Simulation summary

Crystal	Space group	System	Method	Result
(001) Ag$_6$TlPo$_4$ surface	I4/mmm	-	PET-MAD, on a structure that it relaxed and DFT didn't	O adsorption energy from a machine-learned potential (structure relaxed with the same potential) 2.19 eV; OOH adsorption energy from relaxation with a machine-learned potential 3.81 eV; adsorption energy difference E$_{ads}$(O) − E$_{ads}$(OOH) from MLIP relaxations -1.62 eV
MoNi4	I4/m	(121) surface	PET-MAD, on a structure that it relaxed and DFT didn't	O adsorption energy from a machine-learned potential (structure relaxed with the same potential) -0.97 eV; OH adsorption energy from relaxation with a machine-learned potential -0.79 eV; adsorption energy difference E$_{ads}$(O) − E$_{ads}$(OH) from MLIP relaxations -0.18 eV
(0001) ReRhPd$_2$Pt surface	P$\bar{3}$m1	-	learned potential, on a structure that it relaxed and DFT didn't	O adsorption energy from a machine-learned potential (structure relaxed with the same potential) 1.33 eV; OOH adsorption energy from relaxation with a machine-learned potential 4.04 eV; adsorption energy difference E$_{ads}$(O) − E$_{ads}$(OOH) from MLIP relaxations -2.72 eV